Computed values

We ran DFT-r2SCAN on an O atom (bonded to 1 In, 1 Ga and 1 Zn at 1.88 to 2.01 Å) in low-density a-InGaZnO4 (ρ = 5.24 g/cm³) (pristine structure from quench run 3) (remark: such values missed their lab check; a learned potential made the glass) and found that its oxygen-17 quadrupolar coupling C_Q is 5.81 MHz and its electric field gradient asymmetry parameter is 0.83.